At the r2SCAN+U+rVV10 level, InCrTeO6 [P321, trigonal] shows a compression modulus of 187 GPa. According to r2SCAN meta-GGA, an interstitial N atom (N_i) in Co7Ni3 [Amm2, orthorhombic] has a binding energy for single-N insertion of -0.89 eV, a ΔV on adding one N atom of 6.0 Å³ and a change in total cell magnetisation on addition of one nitrogen atom of -1.26 μ_B. According to r2SCAN meta-GGA, Mn2Ga2Sn(11-1) [C2/m, monoclinic] has a surface energy of 0.8 J m⁻². At the r2SCAN meta-GGA level, KSrBi2 [C2/m, monoclinic] shows a calculated density of 5.53 g/cc, a ΔE vs. competing phases of 101 meV atom⁻¹, a cohesive energy (E_coh) of 2.46 eV per atom and an electronic DOS g(EF) of 0.33 per eV per atom. According to r2SCAN meta-GGA, Co2Al9 [P21/c, monoclinic] has a magnetic moment of 0.0 Bohr magnetons per atom. According to r2SCAN meta-GGA, Sc2ZrAg [P4/mmm] has a magnetic moment of 0.0 Bohr magnetons per atom. According to r2SCAN+rVV10, CsMgCl3 (caesium magnesium chloride) [P63/mmc, hexagonal] has a volume of 27 Å^3/atom. At the r2SCAN meta-GGA level, Ni6O7 [P-1, triclinic] shows a formation energy per atom of -1.1 eV per atom. At the r2SCAN meta-GGA level, TaCuGa2 [I4/mmm] shows a shear modulus of elasticity of 64 GPa and a Young's modulus (Y) of 169 GPa. According to r2SCAN meta-GGA, CoTi4Se8 [C2/m, monoclinic] (remark: the magnetic order is undecided) has a maximum on-site magnetic moment of 1.90 μ_B, a μ_0M_s of 0.06 T, a modulus of the electron spin polarization P(EF) of 28 % and an energy gain of the FM state over the most stable alternative spin configuration of 3 meV per magnetic atom. According to r2SCAN meta-GGA, Na2AgSc3Se6 [P-31m, trigonal] has a high-frequency dielectric constant ε∞ (r2SCAN) of 7.57. According to r2SCAN meta-GGA, D03 Fe3Ga has a formation energy per atom of -0.1 eV per atom. At the HSEsol level, Al31Si16BiTe16 [P2, monoclinic] shows a magnetic moment of 0.0 Bohr magnetons per atom. According to r2SCAN meta-GGA, a neutral missing O atom (v_O) in Sc3BO6 [Pnma, orthorhombic] (O-rich) has a formation enthalpy of 6.9 eV. At the r2SCAN meta-GGA level, Mo2BC (molybdenum boron carbide) [Cmcm, orthorhombic] shows a formation energy per atom of -0.3 eV per atom. At the HSE06 hybrid DFT level, MnV15Si8O56 [R3, rhombohedral] shows a calculated E_gap of 3.3 eV. At the r2SCAN meta-GGA level, monoclinic iron monogermanide(010) shows a surface energy of 1.3 J m⁻². At the HSEsol level, Ca7NiSc16Se32 [C2/m, monoclinic] shows a volume of 24 Å^3/atom. At the r2SCAN meta-GGA level, PtAsBr [P42/mmc, tetragonal] shows a formation energy per atom of -0.5 eV per atom. At the r2SCAN meta-GGA level, Ca3BN3 [P4/mmm, tetragonal] shows a calculated density of 2.82 g/cc, a ΔE vs. competing phases of -53 meV atom⁻¹ and a cohesive energy (E_coh) of 5.10 eV per atom. At the r2SCAN+rVV10 level, zinc-blende HgSe [F-43m] shows an elongation of the equilibrium crystal habit of 1, a Wulff shape flatness of 1, a percentage of total facet area from the dominant form in the equilibrium morphology of 55 %, a weighted surface energy γ̄ (Wulff shape) of 0.27 J m⁻², a 5 nm particle formation energy of -0.165 eV per atom and an equilibrium morphology sphericity of 0.94. According to r2SCAN meta-GGA, HfZr3N4(10-11) [P-3m1, trigonal] has a surface energy of 2.2 J m⁻². According to r2SCAN meta-GGA, orthorhombic lithium indium disulfide has a calculated density of 3.37 g/cc and a cohesive energy (E_coh) of 3.61 eV per atom. In experiments on it, the density is 3.44 g/cm³ (single crystal, annealed, rose-coloured). According to r2SCAN+rVV10, Sn3Ge8VTe12 [Cm] (remark: the magnetic order is undecided) has a magnetic moment of 0.1 Bohr magnetons per atom.